Task: estimate the r2SCAN with HSE06 band edges result for crystalline WZrN2 on amorphous HfO2 with 2 O/nm² between them (remark: a learned potential made the glass; doubtful).
Answer: p-type Schottky barrier height 3.318 eV

Q: What does r2SCAN with HSE06 band edges give for Ag3Zn on an a-HfSiO4 substrate (remark: a learned potential made the glass; doubtful)?
A: The p-type Schottky barrier height is 4.685 eV.

Q: What does r2SCAN with hybrid band edges give for the a-Mg0.8Si0.2O1.03N0.11/4H-SiC interface (remark: a learned potential made the glass)?
A: The valence-edge offset (barrier for holes from 4H-SiC into Mg0.8Si0.2O1.03N0.11) is 1.834 eV.

Q: What does r2SCAN with HSE06 band edges give for crystalline Ti3NbC4 on an a-ZrO2 substrate, with 2 interfacial O atoms per nm² (remark: a learned potential made the glass; doubtful)?
A: The p-type Schottky barrier height is 4.233 eV.

Task: estimate the r2SCAN with HSE06 band edges result for crystalline NbTiC2 on amorphous HfO2 with 7 O/nm² between them (remark: a learned potential made the glass; doubtful).
Answer: p-type Schottky barrier height 3.891 eV

Q: What does r2SCAN with hybrid band edges give for the a-Al0.6Si0.4O1.24N0.31/gallium nitride interface (remark: a learned potential made the glass)?
A: The valence-edge offset (barrier for holes from GaN into Al0.6Si0.4O1.24N0.31) is 0.547 eV.

Task: estimate the r2SCAN with HSE06 band edges result for Tl3Mg on an a-HfO2 substrate (remark: a learned potential made the glass; doubtful).
Answer: p-type Schottky barrier height 4.399 eV

Q: What does r2SCAN with HSE06 band edges give for crystalline W3ScN4 on an a-ZrO2 substrate, with 7 interfacial O atoms per nm² (remark: a learned potential made the glass; doubtful)?
A: The p-type Schottky barrier height is 3.423 eV.

Q: What does r2SCAN with HSE06 band edges give for Cu3Co on an a-HfO2 substrate (remark: a learned potential made the glass; doubtful)?
A: The p-type Schottky barrier height is 3.871 eV.

Q: What does r2SCAN with hybrid band edges give for the a-Hf0.7Nd0.3O1.85/4H-SiC interface (remark: a learned potential made the glass; 4f levels left out)?
A: The valence-edge offset (barrier for holes from 4H-SiC into Hf0.7Nd0.3O1.85) is 2.21 eV.

Task: estimate the r2SCAN with HSE06 band edges result for Al3Ni on an a-Al2O3 substrate (remark: a learned potential made the glass; doubtful).
Answer: p-type Schottky barrier height 4.693 eV

Task: estimate the r2SCAN with hybrid band edges result for the a-Hf2P2O9/4H-SiC interface (remark: a learned potential made the glass).
Answer: valence-edge offset (barrier for holes from 4H-SiC into Hf2P2O9) 2.47 eV